{"formula": "TiCoSi", "sg": "P-62m", "case": "-4.5% biaxial strain in the (10-10) plane, other dimensions held", "xc": "r2SCAN", "mean NN distance [Å]": 2.317, "smallest first-neighbour distance of titanium [Å]": 2.464, "maximum distance from Ti to its first-shell neighbors [Å]": 3.065}
{"formula": "B4N2PSb", "sg": "Cm", "case": "-3% biaxial strain in the (100) plane, other dimensions held", "xc": "r2SCAN+rVV10", "mean NN distance [Å]": 1.616, "smallest first-neighbour distance of boron [Å]": 1.404, "maximum distance from B to its first-shell neighbors [Å]": 1.514}
{"formula": "Si3GeSn2", "sg": "P3m1", "case": "-3% biaxial strain in the (0001) plane, other dimensions held", "xc": "r2SCAN", "mean NN distance [Å]": 2.428, "smallest first-neighbour distance of tin [Å]": 2.499, "maximum distance from Sn to its first-shell neighbors [Å]": 2.786}
{"formula": "PS4SbTe2", "sg": "P1", "case": "on the lattice of AsPTe2S4", "xc": "PBEsol", "mean NN distance [Å]": 2.285, "average distance from the Sb site to its 3 nearest neighbors [Å]": 2.496}